First-principles data

Task: estimate the DFT (r2SCAN) result for LiZrSbS4 (space group Imma).
Answer: electron effective mass m_e* along the a direction 0.33 m_0, b-axis electron effective mass 0.98 m_0 and conduction-band effective mass along c 11 m_0

Task: estimate the DFT (r2SCAN) result for MgThN2 (space group #62).
Answer: shortest Mg–N distance 2.16 angstrom and shortest Th–N distance 2.49 angstrom

Task: estimate the r²SCAN shifted to the HSE06 gap result for CsReO2Cl4 (space group #14).
Answer: calculated absorption onset energy minus bandgap 0.01 eV, threshold energy for direct absorption of 10 per micrometer 2.77 eV, α at 589 nm (direct transitions only) 0.00 per μm and photovoltaic efficiency limit of a 0.5 μm film from direct optical transitions 9.4 %

Task: estimate the DFT (r2SCAN) result for Hf3CP (space group #63).
Answer: spectral reflectance R(λ) at 450 nm 44 %, spectral reflectance R(λ) at 550 nm 49 %, spectral reflectance R(λ) at 633 nm 52 % and spectral reflectance R(λ) at 650 nm 52 %

Task: estimate the r²SCAN+U result for Sr2VMoO6 (space group #65).
Answer: strontium electric field gradient (V_zz) -1.40 ×10²¹ V/m², Sr-site field-gradient asymmetry parameter 0.67, abs(C_Q) for Sr 10.4 MHz and highest ν_NQR(Sr) 1.66 MHz

Q: What does DFT (r2SCAN) give for PdZn15 (space group #187)?
A: The volume-specific absorption cross-section σ_abs/V of a small sphere in H₂O (400–700 nm) is 6.5 μm²/μm³ and the volume-specific absorption cross-section σ_abs/V of a small sphere in H₂O (700–1350 nm) is 3.5 μm²/μm³.

Q: What does DFT (r2SCAN) give for Sr3Ca2Pt2 (space group C2/c)?
A: The Sr 4d partial density of states at the Fermi level per eV per Sr atom is 0.52, the Ca 3d partial density of states at the Fermi level per eV per Ca atom is 0.35 and the Pt 5d partial density of states at the Fermi level per eV per Pt atom is 0.084.

Q: What does DFT (r2SCAN) give for LaAu4Ga (space group #63)?
A: The lanthanum electric field gradient (V_zz) is -6.51 ×10²¹ V/m², the La-site field-gradient asymmetry parameter is 0.24, the abs(C_Q) for La is 32.4 MHz, the highest ν_NQR(La) is 6.91 MHz, the gallium electric field gradient (V_zz) is -3.49 ×10²¹ V/m² and the Ga-site field-gradient asymmetry parameter is 0.48.

Task: estimate the hybrid DFT (HSE06) result for K3ZnF5 (space group #140).
Answer: calculated min. direct gap 6.53 eV and calculated band gap with SOC 6.51 eV

Task: estimate the DFT (r2SCAN) result for Mn2TiAl (space group #123).
Answer: net spin moment 0.00 μB/atom

Q: What does DFT (r2SCAN) give for Ra2YPuO6 (space group #225)?
A: The formation energy is -3.31 eV/atom.

Q: What does DFT (r2SCAN) give for Ca4AuSn8 (space group #25)?
A: The mean Bader charge on calcium atoms is 1.37 e, the mean Bader charge on gold atoms is -1.21 e and the mean Bader charge on tin atoms is -0.53 e.

Q: What does DFT (r2SCAN) give for CsY(NH2)4 (space group #15)?
A: The calculated min. direct gap is 3.13 eV.

Q: What does DFT (r2SCAN) give for HfFeAl4 (space group #51)?
A: The shortest Fe–Al distance is 2.30 angstrom and the shortest Hf–Fe distance is 2.58 angstrom.

Q: What does DFT (r2SCAN) give for ordered Ta2Ga0.5Al0.5 (space group #124)?
A: The density of electronic states at ε_F is 0.53 per eV per atom.

Q: What does DFT (r2SCAN) give for Sc3S4 (space group #65) (remark: metallic, and in good metals electrons carry most of the heat)?
A: The electronic thermal conductivity from the Wiedemann–Franz law at 300 K is 32 W/(m K), the bulk-to-shear modulus ratio is 1.41, the longitudinal wave velocity is 6.95 km/s, the shear-wave speed c_s is 4.19 km/s, the average acoustic velocity is 4.64 km/s, the Debye temperature (Θ_D) is 509 K and the minimum lattice thermal conductivity κ_min is 1.2 W/(m K).